Computed values

## In-Zn-O in the amorphous phase (In:Zn at. ratio 2:1), In atom (bonded to 6 O at 2.09 to 2.36 Å), defect-free, melt-quenched sample 8
DFT-r2SCAN results
remark: such values missed their lab check, which had only other elements; a learned potential made the glass
quadrupole coupling C_Q of ¹¹⁵In: -125 MHz
field-gradient asymmetry η: 0.48

## amorphous In-Ga oxide (In:Ga = 1:2), In atom (bonded to 6 O; 2.70 Å from the defect) at an O vacancy holding one H (charge -1; as H on metal; the missing O was bonded to 1 In and 2 Ga; nearest metals Ga at 1.5 Å, In at 1.6 Å, Ga at 2.3 Å, Ga at 3.3 Å and In at 3.4 Å)
HSE06 on r2SCAN geometries results
remark: such values missed their lab check, which had only other elements; a learned potential made the glass; metals trap two of the electrons, and in HSE06 such forms are almost never as stable as charge +1
quadrupole coupling C_Q of ¹¹⁵In: -212 MHz

## In-Zn-O in the amorphous phase (In:Zn at. ratio 1:1), In atom (bonded to 5 O at 2.06 to 2.24 Å), defect-free, melt-quenched sample 7
DFT-r2SCAN results
remark: such values missed their lab check, which had only other elements; a learned potential made the glass
quadrupole coupling C_Q of ¹¹⁵In: 233 MHz
field-gradient asymmetry η: 0.60

## In-Zn-O in the amorphous phase (In:Zn at. ratio 1:5), In atom (bonded to 5 O at 2.12 to 2.18 Å), defect-free, melt-quenched sample 3
DFT-r2SCAN results
remark: such values missed their lab check, which had only other elements; a learned potential made the glass; the sign means little, as η is near 1
quadrupole coupling C_Q of ¹¹⁵In: 144 MHz
field-gradient asymmetry η: 0.92

## amorphous In-Ga-Zn oxide (In:Ga:Zn = 10:1:1), In atom (bonded to 5 O at 2.12 to 2.18 Å), defect-free, quenched sample 6
HSE06 on r2SCAN geometries results
remark: such values missed their lab check, which had only other elements; a learned potential made the glass
quadrupole coupling C_Q of ¹¹⁵In: 314 MHz

## amorphous In-Zn oxide (In:Zn = 5:1), In atom (bonded to 5 O; 2.97 Å from the defect) at an O vacancy (charge +2; the missing O was bonded to 4 In; nearest metals In at 2.2 Å, In at 2.2 Å, In at 2.4 Å, In at 2.4 Å and In at 3.0 Å)
DFT-r2SCAN results
remark: such values missed their lab check, which had only other elements; a learned potential made the glass
quadrupole coupling C_Q of ¹¹⁵In: 174 MHz
field-gradient asymmetry η: 0.36

## amorphous In-Ga-Zn oxide (In:Ga:Zn = 3:2:1), In atom (bonded to 6 O; 3.65 Å from the defect) at an O vacancy holding one H (charge +1; as H on metal; the missing O was bonded to 1 In, 1 Ga and 1 Zn; nearest metals Ga at 1.7 Å, In at 2.0 Å, Zn at 3.2 Å, Ga at 3.2 Å and In at 3.7 Å)
LAK on r2SCAN geometries results
remark: such values missed their lab check, which had only other elements; a learned potential made the glass; includes a lasting rearrangement of the glass
quadrupole coupling C_Q of ¹¹⁵In: 146 MHz

## amorphous In-Ga oxide (In:Ga = 3:1), In atom (bonded to 5 O; 2.68 Å from the defect) at interstitial H (charge +1; as a hydroxyl; nearest metals In at 2.7 Å, In at 2.7 Å, In at 2.8 Å, Ga at 3.1 Å and In at 3.5 Å)
LAK on r2SCAN geometries results
remark: such values missed their lab check, which had only other elements; a learned potential made the glass
quadrupole coupling C_Q of ¹¹⁵In: 120 MHz

## non-crystalline In–Ga–Zn oxide with [In]:[Ga]:[Zn] = 2:3:1, In atom (bonded to 5 O; to 6 O without the defect; 2.83 Å from the defect) at an O vacancy with one H 3.4 Å away (charge -1; as H on metal; the missing O was bonded to 2 In, 1 Ga and 1 Zn; the metals nearest to the vacant site are In at 1.5 Å, In at 1.8 Å, In at 2.6 Å, In at 2.8 Å and Ga at 3.4 Å)
HSE06 on r2SCAN geometries results
remark: such values missed their lab check, which had only other elements; a learned potential made the glass; metals trap two of the electrons, and in HSE06 such forms are almost never as stable as charge +1
quadrupole coupling C_Q of ¹¹⁵In: -233 MHz

## amorphous In-Ga oxide (In:Ga = 1:5), In atom (bonded to 5 O at 2.06 to 2.41 Å), defect-free, quenched sample 4
HSE06 on r2SCAN geometries results
remark: such values missed their lab check, which had only other elements; a learned potential made the glass
quadrupole coupling C_Q of ¹¹⁵In: 145 MHz

## non-crystalline In–Ga–Zn oxide with [In]:[Ga]:[Zn] = 3:1:1, In atom (bonded to 6 O at 2.09 to 2.34 Å), defect-free, melt-quenched sample 7
HSE06 on r2SCAN geometries results
remark: such values missed their lab check, which had only other elements; a learned potential made the glass
quadrupole coupling C_Q of ¹¹⁵In: -184 MHz

## non-crystalline In–Ga–Zn oxide with [In]:[Ga]:[Zn] = 5:1:6, In atom (bonded to 6 O; 3.39 Å from the defect) at an O vacancy (charge 0; the missing O was bonded to 2 In and 2 Zn; nearest metals In at 1.6 Å, In at 1.9 Å, Zn at 2.3 Å, Zn at 2.7 Å and Zn at 2.9 Å)
HSE06 on r2SCAN geometries results
remark: such values missed their lab check, which had only other elements; a learned potential made the glass
quadrupole coupling C_Q of ¹¹⁵In: -125 MHz

## non-crystalline In–Ga–Zn oxide with [In]:[Ga]:[Zn] = 2:1:3, In atom (bonded to 6 O; 2.53 Å from the defect) at interstitial H (charge +1; as a hydroxyl; nearest metals Zn at 2.4 Å, Zn at 2.4 Å, In at 2.5 Å, In at 2.6 Å and In at 2.7 Å)
HSE06 on r2SCAN geometries results
remark: such values missed their lab check, which had only other elements; a learned potential made the glass; the sign means little, as η is near 1
quadrupole coupling C_Q of ¹¹⁵In: -168 MHz

## amorphous InGaZnO₄ with a low mass density of 5.24 g cm⁻³, In atom (bonded to 5 O; 3.56 Å from the defect) at an O vacancy with one H 4.2 Å away (charge -1; as H on metal; the missing O was bonded to 2 In and 1 Zn; the metals nearest to the vacant site are In at 1.6 Å, In at 1.8 Å, Zn at 2.2 Å, Zn at 2.6 Å and In at 3.4 Å)
DFT-r2SCAN results
remark: such values missed their lab check, which had only other elements; a learned potential made the glass; metals trap two of the electrons, and in HSE06 such forms are almost never as stable as charge +1
quadrupole coupling C_Q of ¹¹⁵In: -398 MHz
field-gradient asymmetry η: 0.40

## In-Ga-O in the amorphous phase (In:Ga at. ratio 2:1), In atom (neighbours O at 2.11, 2.17, 2.23, 2.26, 2.38 and 2.61 Å; H at 1.86 Å; nearest metal Ga at 3.00 Å; 1.86 Å from the defect) at an O vacancy with one H 2.6 Å away (charge -1; as H on metal; the missing O was bonded to 2 In and 1 Ga; the metals nearest to the vacant site are In at 1.4 Å, In at 1.9 Å, Ga at 2.2 Å, In at 3.4 Å and In at 3.4 Å)
LAK on r2SCAN geometries results
remark: such values missed their lab check, which had only other elements; a learned potential made the glass; metals trap two of the electrons, and in HSE06 such forms are almost never as stable as charge +1
quadrupole coupling C_Q of ¹¹⁵In: 238 MHz
field-gradient asymmetry η: 0.76

## non-crystalline In–Ga–Zn oxide with [In]:[Ga]:[Zn] = 4:1:1, In atom (with a share of the trapped electrons; neighbours O at 2.04, 2.10, 2.29 and 2.36 Å; nearest metal In at 2.66 Å; 2.27 Å from the defect) at an O vacancy (charge 0; the missing O was bonded to 3 In; nearest metals In at 1.5 Å, In at 2.3 Å, In at 2.8 Å, In at 3.8 Å and In at 3.9 Å)
HSE06 on r2SCAN geometries results
remark: such values missed their lab check, which had only other elements; a learned potential made the glass; includes a lasting rearrangement of the glass
quadrupole coupling C_Q of ¹¹⁵In: 272 MHz
field-gradient asymmetry η: 0.53

## amorphous In-Ga-Zn oxide (In:Ga:Zn = 1:1:2), In atom (with a share of the trapped electrons; neighbours O at 2.11, 2.12, 2.25 and 2.44 Å; nearest metal Ga at 2.67 Å; 4.56 Å from the defect) at interstitial H (charge -1; as a hydroxyl; nearest metals Zn at 2.5 Å, Zn at 2.6 Å, Zn at 2.6 Å, Zn at 2.6 Å and In at 2.7 Å)
DFT-r2SCAN results
remark: such values missed their lab check, which had only other elements; a learned potential made the glass; it may ionize in a larger cell; metals trap two of the electrons, and in HSE06 such forms are almost never as stable as charge +1; includes a lasting rearrangement of the glass
quadrupole coupling C_Q of ¹¹⁵In: 328 MHz
field-gradient asymmetry η: 0.46

## non-crystalline In–Ga–Zn oxide with [In]:[Ga]:[Zn] = 5:1:3, In atom (bonded to 5 O; 2.57 Å from the defect) at interstitial H (charge -1; as a hydroxyl; nearest metals Zn at 2.6 Å, Zn at 2.6 Å, In at 2.6 Å, In at 2.6 Å and Ga at 2.7 Å)
HSE06 on r2SCAN geometries results
remark: such values missed their lab check, which had only other elements; a learned potential made the glass; metals trap two of the electrons, and in HSE06 such forms are almost never as stable as charge +1; includes a lasting rearrangement of the glass; the sign means little, as η is near 1
quadrupole coupling C_Q of ¹¹⁵In: 182 MHz

## amorphous In-Zn oxide (In:Zn = 1:3), In atom (bonded to 5 O; 3.21 Å from the defect) at an O vacancy with one H 2.4 Å away (charge -1; as H on metal; the missing O was bonded to 1 In and 3 Zn; the metals nearest to the vacant site are In at 1.7 Å, Zn at 1.8 Å, Zn at 2.0 Å, Zn at 2.3 Å and In at 3.3 Å)
LAK on r2SCAN geometries results
remark: such values missed their lab check, which had only other elements; a learned potential made the glass; it may ionize in a larger cell; metals trap two of the electrons, and in HSE06 such forms are almost never as stable as charge +1
quadrupole coupling C_Q of ¹¹⁵In: 105 MHz

## amorphous In-Ga-Zn oxide (In:Ga:Zn = 2:1:1), In atom (bonded to 5 O; 3.38 Å from the defect) at two interstitial H from a split H2 (charge 0; as one H on metal and a hydroxyl; the metals nearest to either H are In at 1.7 Å, Zn at 2.5 Å, Ga at 2.6 Å, In at 2.6 Å and Ga at 3.0 Å)
HSE06 on r2SCAN geometries results
remark: such values missed their lab check, which had only other elements; a learned potential made the glass; the structure isn't a minimum in HSE06
quadrupole coupling C_Q of ¹¹⁵In: -537 MHz

## In-Ga-O in the amorphous phase (In:Ga at. ratio 1:1), In atom (bonded to 5 O at 2.08 to 2.26 Å) (the lower in coupling of 2 such), defect-free, melt-quenched sample 8
DFT-r2SCAN results
remark: such values missed their lab check, which had only other elements; a learned potential made the glass
quadrupole coupling C_Q of ¹¹⁵In: 206 MHz
field-gradient asymmetry η: 0.34

## amorphous In-Ga-Zn oxide (In:Ga:Zn = 2:1:2), In atom (bonded to 4 O; 3.48 Å from the defect) at interstitial H (charge -1; as H on metal; nearest metals Zn at 1.6 Å, Ga at 2.9 Å, In at 3.0 Å, Zn at 3.0 Å and In at 3.5 Å)
LAK on r2SCAN geometries results
remark: such values missed their lab check, which had only other elements; a learned potential made the glass; usually not the lowest form at this charge
quadrupole coupling C_Q of ¹¹⁵In: 258 MHz

## In-Zn-O in the amorphous phase (In:Zn at. ratio 1:2), In atom (bonded to 5 O and 1 H; to 5 O without the defect; 1.96 Å from the defect) at interstitial H (charge -1; as H on metal; nearest metals Zn at 1.8 Å, In at 2.0 Å, Zn at 2.8 Å, Zn at 3.0 Å and In at 3.0 Å)
HSE06 on r2SCAN geometries results
remark: such values missed their lab check, which had only other elements; a learned potential made the glass; usually not the lowest form at this charge
quadrupole coupling C_Q of ¹¹⁵In: -130 MHz